DFT results

a-InZnO (In:Zn = 1:5), Zn atom (bonded to 4 O; 3.81 Å from the defect) at an O vacancy holding one H (charge -1; as H on metal; the missing O was bonded to 1 In and 3 Zn; nearest metals Zn at 1.6 Å, Zn at 1.9 Å, In at 2.1 Å, Zn at 2.5 Å and Zn at 3.1 Å); DFT-r2SCAN (remark: not checked against measurements; a learned potential made the glass; it may ionize in a larger cell; metals trap two of the electrons, and in HSE06 such forms are almost never as stable as charge +1; without the cell's charged background, about 0.2 eV higher per unit of positive charge; with the core hole its sign may differ); initial-state Zn 1s binding energy relative to the average for zinc in the defect-free film: 0.29 eV; Zn 1s binding energy shift without final-state effects, relative to the same atom in the absence of the defect: -0.12 eV
a-GaZnO (Ga:Zn = 1:5), Zn atom (bonded to 3 O and 1 H; to 4 O without the defect; 1.72 Å from the defect) at interstitial H (charge -1; as H on metal; nearest metals Zn at 1.6 Å, Zn at 1.7 Å, Zn at 3.1 Å, Zn at 3.5 Å and Ga at 3.5 Å); DFT-r2SCAN (remark: not checked against measurements; a learned potential made the glass; usually not the lowest form at this charge; includes a lasting rearrangement of the glass; without the cell's charged background, about 0.2 eV higher per unit of positive charge; with the core hole its sign may differ); initial-state Zn 1s binding energy relative to the average for zinc in the defect-free film: 0.17 eV; Zn 1s binding energy shift without final-state effects, relative to the same atom in the absence of the defect: 0.01 eV